First-principles data

periclase (MgO), Cu dopant on a Mg site (CuMg), lowest-energy configuration for each charge state by DD-r²SCAN (remark: not checked against measurements) => charge-state transition level (+1/0) referenced to the VBM 2.27 eV, shift per unit pressure of the (+1/0) defect level measured from the valence band edge, E_T − E_V 13 meV/GPa, pressure coefficient of E_C − ε(+1/0) 52 meV/GPa
HfZrO₄ in P2₁, No. 4, B dopant on a Hf site (BHf), atomically ordered alloy by HSE06 (remark: the host's gap may be too narrow; not checked against measurements) => charge-state transition level (+1/-1) referenced to the VBM 1.31 eV, charge-state transition level (+1/-1) under the CBM 4.44 eV
Si2N2O in Cmc21, vacancy of O, net spin 0 μB at charge +2 and 1 μB at charge +1 by HISS (remark: one charge is never the lowest (negative U); this method missed its lab check) => charge-state transition level (+2/+1) referenced to the VBM 2.29 eV, charge-state transition level (+2/+1) under the CBM 5.14 eV
Ti_W–V_Se complex in free-standing monolayer 2H-WSe₂ by HSE06 (remark: such values missed their lab check) => charge-state transition level (+1/0) referenced to the VBM -0.12 eV, charge-state transition level (+1/0) under the CBM 2.20 eV, charge-state transition energy E(+1/0) on the absolute vacuum scale -5.60 eV, charge-state transition level (0/-1) referenced to the VBM 0.72 eV, charge-state transition level (0/-1) under the CBM 1.36 eV, charge-state transition energy E(0/-1) on the absolute vacuum scale -4.76 eV
zinc-blende InP in F-43m, Cl on P's site by r²SCAN+rVV10 with HSE06 band edges => charge-state transition level (+2/0) referenced to the VBM 1.24 eV, charge-state transition level (+2/0) under the CBM 0.18 eV
2H-WS2 in P63/mmc, interstitial K by DD-RSH-CAM + a hydrogenic model with r²SCAN's band mass (remark: a lower state may be missing; this method missed its lab check) => charge-state transition level (+1/0) referenced to the VBM 1.54 eV, charge-state transition level (+1/0) under the CBM 0.08 eV
alpha-quartz SiO₂, vacancy on the Si sublattice (VSi), total spin moment of 1 μB in the -3 charge state and 0 μB in the -4 charge state, with a metastable structure in the -3 charge state by r²SCAN (remark: an unsure charge correction; less sure for a partly filled level; this method missed its lab check) => charge-state transition level (-3/-4) referenced to the VBM 4.32 eV, charge-state transition level (-3/-4) under the CBM 2.29 eV
w-AlN, Si dopant on a N site (SiN), N↑ − N↓ equivalent to 3 μB at q = +2 and 2 μB at q = +1 by HISS (remark: the spin is unsure; this method missed its lab check) => charge-state transition level (+2/+1) referenced to the VBM 2.08 eV, charge-state transition level (+2/+1) under the CBM 4.54 eV
YAl₃N₄ in Cm, No. 8, C dopant on an Y site (CY), atomically ordered alloy by r²SCAN with HSE06 band edges (remark: the host's gap may be too narrow; this method missed its lab check) => charge-state transition level (+1/-1) referenced to the VBM 2.90 eV, charge-state transition level (+1/-1) under the CBM 0.81 eV
N on O's site in amorphous In-Ga-Zn oxide (In:Ga:Zn = 1:1:2), at an O site originally bonded to Zn at 1.97 Å, In at 2.12 Å, In at 2.17 Å, In at 2.30 Å by HSE06 (remark: a learned potential made the glass; not checked against measurements, and a related check on crystals missed; one site in one model) => charge-state transition level (+1/-1) referenced to the VBM 1.49 eV
diamond cubic Si, Fe substitutional (FeSi), N↑ − N↓ equivalent to 4 μB at q = 0 and 5 μB at q = -1 by DD-r²SCAN (remark: the spin is unsure) => charge-state transition level (0/-1) referenced to the VBM 0.44 eV, charge-state transition level (0/-1) under the CBM 0.71 eV
HfO2 in Pca21, vacancy of Hf, net spin 0 μB at charge 0 and 1 μB at charge -1 by DD-r²SCAN (remark: the same atoms are lower as another defect) => charge-state transition level (0/-1) referenced to the VBM 1.82 eV, charge-state transition level (0/-1) under the CBM 5.05 eV
CaF₂ in Fm3̄m, No. 225, S dopant on a F site (SF) by G0W0 from r²SCAN + r²SCAN relaxation energies (remark: a charge may not be stable; the host's gap may be too narrow; not converged with the cell's size; not checked against measurements) => charge-state transition level (+2/+1) referenced to the VBM 3.79 eV
B-Ta₂O₅, Rh dopant on a Ta site (RhTa) by DD-RSH-CAM (remark: less sure for a partly filled d or f shell) => charge-state transition level (+1/0) referenced to the VBM 1.77 eV, charge-state transition level (+1/0) under the CBM 3.88 eV, charge-state transition level (0/-1) referenced to the VBM 2.10 eV, charge-state transition level (0/-1) under the CBM 3.55 eV, charge-state transition level (-1/-2) referenced to the VBM 2.49 eV, charge-state transition level (-1/-2) under the CBM 3.16 eV
CdI2-type HfS₂, interstitial Ta atom (Taᵢ) by HSE06 (remark: a lower state may be missing; spin-orbit coupling matters here, and is left out; a less sure level; may be too deep; less sure for a partly filled d or f shell; this method missed its lab check) => charge-state transition level (+1/0) referenced to the VBM 1.76 eV, charge-state transition level (+1/0) under the CBM 0.07 eV
freestanding monolayer 2H-MoS₂ under 2% biaxial tension with one Mo vacancy by r²SCAN+rVV10 + SOC (remark: such values missed their lab check) => charge-state transition level (+1/0) referenced to the VBM -0.32 eV, charge-state transition level (+1/0) under the CBM 1.60 eV, charge-state transition energy E(+1/0) on the absolute vacuum scale -6.33 eV, charge-state transition level (0/-1) referenced to the VBM 0.66 eV, charge-state transition level (0/-1) under the CBM 0.63 eV, charge-state transition energy E(0/-1) on the absolute vacuum scale -5.35 eV
trigonal Te in P3₁21, No. 152, interstitial Ru atom (Ruᵢ) by DD-RSH-CAM (remark: an unsure finite-size correction; a lower state may be missing; spin-orbit coupling matters here, and is left out; less sure for a partly filled d or f shell; a charge may not be stable; this method missed its lab check) => charge-state transition level (+2/+1) referenced to the VBM 0.05 eV, charge-state transition level (+2/+1) under the CBM 0.39 eV, charge-state transition level (+1/0) referenced to the VBM 0.18 eV, charge-state transition level (+1/0) under the CBM 0.26 eV, charge-state transition level (0/-1) referenced to the VBM 0.41 eV, charge-state transition level (0/-1) under the CBM 0.04 eV
interstitial O in amorphous In-Zn oxide (In:Zn = 1:2), at a site where it rests at charge 0 as a peroxide ion, with O bonded to In at 2.18 Å, In at 2.23 Å, In at 2.32 Å, and O bonded to Zn at 2.02 Å, Zn at 2.05 Å, Zn at 2.27 Å by HSE06 (relaxed in HSE06) (remark: a learned potential made the glass; not checked against measurements, and a related check on crystals missed; one site in one model; includes a lasting rearrangement of the glass) => charge-state transition level (0/-2) referenced to the VBM 1.44 eV
β-MoSi₂, interstitial Cl atom (Clᵢ) by HSE06 (remark: an unsure finite-size correction; a lower state may be missing; this method missed its lab check) => charge-state transition level (+1/-1) referenced to the VBM 0.30 eV, charge-state transition level (+1/-1) under the CBM 0.24 eV
Au on Pt's site beside a vacancy of Se in free-standing monolayer 1T-PtSe2 by r²SCAN+rVV10 + SOC (remark: such values missed their lab check) => charge-state transition level (+1/0) referenced to the VBM 0.13 eV, charge-state transition level (+1/0) under the CBM 1.27 eV, charge-state transition energy E(+1/0) on the absolute vacuum scale -5.62 eV, charge-state transition level (0/-1) referenced to the VBM 0.97 eV, charge-state transition level (0/-1) under the CBM 0.42 eV, charge-state transition energy E(0/-1) on the absolute vacuum scale -4.78 eV
sphalerite (ZnS), P dopant on a S site (PS), lowest-energy configuration for each charge state by r²SCAN (remark: not checked against measurements) => charge-state transition level (0/-1) referenced to the VBM 0.47 eV, shift per unit pressure of the (0/-1) defect level measured from the valence band edge, E_T − E_V 0 meV/GPa, pressure coefficient of E_C − ε(0/-1) 58 meV/GPa; vs expt.: ZnS (phase not stated): defect level above the valence band = 550 meV (for P, acceptor)
W on S's site in free-standing monolayer WSSe (Janus 2H) by r²SCAN+rVV10 + SOC (remark: such values missed their lab check) => charge-state transition level (+2/+1) referenced to the VBM -0.81 eV, charge-state transition level (+2/+1) under the CBM 2.39 eV, charge-state transition energy E(+2/+1) on the absolute vacuum scale -6.24 eV, charge-state transition level (+1/0) referenced to the VBM 0.42 eV, charge-state transition level (+1/0) under the CBM 1.16 eV, charge-state transition energy E(+1/0) on the absolute vacuum scale -5.01 eV
zinc-blende SiGe in F-43m, vacancy of Si, an ordered alloy, net spin 2 μB at charge 0 and 3 μB at charge -1, in a metastable form at charge 0 by HISS (remark: the spin is unsure; this method missed its lab check) => charge-state transition level (0/-1) referenced to the VBM 0.53 eV, charge-state transition level (0/-1) under the CBM 0.82 eV
m-ZrO₂, Be dopant on a Zr site (BeZr) by G0W0 from r²SCAN + r²SCAN relaxation energies (remark: the host's gap may be too narrow; the carriers probably lie mostly on the host's atoms; not converged with the cell's size; not checked against measurements) => charge-state transition level (+2/+1) referenced to the VBM 1.07 eV
Se-site C in free-standing 1T-ZrSe₂ single layer by r²SCAN+rVV10 (remark: depends on the cell's size; one charge is never the lowest in HSE06 (negative U); such values missed their lab check) => charge-state transition level (0/-1) referenced to the VBM 0.17 eV, charge-state transition level (0/-1) under the CBM 0.67 eV, charge-state transition energy E(0/-1) on the absolute vacuum scale -5.82 eV
InAl₇N₈ in Cm, No. 8, La dopant on an In site (LaIn), atomically ordered alloy by r²SCAN with HSE06 band edges + a polaron self-interaction correction (remark: less sure for a partly filled d or f shell; the host's gap may be too narrow) => charge-state transition level (+1/0) referenced to the VBM 1.05 eV, charge-state transition level (+1/0) under the CBM 3.48 eV
alpha-Al₂O₃, interstitial Cr atom (Crᵢ) by DD-RSH-CAM (remark: a lower state may be missing; less sure for a partly filled d or f shell; the host's gap may be too wide; this method missed its lab check) => charge-state transition level (+2/+1) referenced to the VBM 7.44 eV, charge-state transition level (+2/+1) under the CBM 2.54 eV, charge-state transition level (+1/0) referenced to the VBM 8.93 eV, charge-state transition level (+1/0) under the CBM 1.05 eV
Br_Te defect in a free-standing GaTe monolayer by dielectric-dependent range-separated hybrid r²SCAN (remark: such values missed their lab check) => charge-state transition level (+1/0) referenced to the VBM 1.79 eV, charge-state transition level (+1/0) under the CBM 1.04 eV, charge-state transition energy E(+1/0) on the absolute vacuum scale -4.30 eV, charge-state transition level (0/-1) referenced to the VBM 2.13 eV, charge-state transition level (0/-1) under the CBM 0.71 eV, charge-state transition energy E(0/-1) on the absolute vacuum scale -3.96 eV
substitutional P on the Te site in freestanding 2H-WTe₂ monolayer by r²SCAN+rVV10 (remark: such values missed their lab check) => charge-state transition level (+1/0) referenced to the VBM -0.22 eV, charge-state transition level (+1/0) under the CBM 1.40 eV, charge-state transition energy E(+1/0) on the absolute vacuum scale -5.10 eV, charge-state transition level (0/-1) referenced to the VBM 0.42 eV, charge-state transition level (0/-1) under the CBM 0.76 eV, charge-state transition energy E(0/-1) on the absolute vacuum scale -4.46 eV
zircon-type HfSiO₄, La dopant on a Si site (LaSi) by HSE06 (remark: less sure for a partly filled d or f shell; a charge may not be stable; the host's gap may be too narrow; not checked against measurements) => charge-state transition level (+3/+2) referenced to the VBM 0.66 eV, charge-state transition level (+3/+2) under the CBM 6.55 eV, charge-state transition level (+2/+1) referenced to the VBM 0.70 eV, charge-state transition level (+2/+1) under the CBM 6.51 eV, charge-state transition level (+1/0) referenced to the VBM 2.13 eV, charge-state transition level (+1/0) under the CBM 5.09 eV
ScAl₇N₈ in Cm, No. 8, interstitial C atom (Cᵢ), atomically ordered alloy by DD-RSH-CAM (remark: a lower state may be missing; this method missed its lab check) => charge-state transition level (+1/0) referenced to the VBM 3.35 eV, charge-state transition level (+1/0) under the CBM 2.66 eV, charge-state transition level (0/-1) referenced to the VBM 4.13 eV, charge-state transition level (0/-1) under the CBM 1.88 eV, charge-state transition level (-1/-2) referenced to the VBM 4.65 eV, charge-state transition level (-1/-2) under the CBM 1.36 eV
h-BN, interstitial Cr atom (Crᵢ) by HSE06 (remark: a lower state may be missing; less sure for a partly filled d or f shell; the host's gap may be too narrow; this method missed its lab check) => charge-state transition level (+2/+1) referenced to the VBM 1.49 eV, charge-state transition level (+2/+1) under the CBM 4.03 eV, charge-state transition level (+1/0) referenced to the VBM 3.87 eV, charge-state transition level (+1/0) under the CBM 1.64 eV, charge-state transition level (0/-1) referenced to the VBM 5.39 eV, charge-state transition level (0/-1) under the CBM 0.12 eV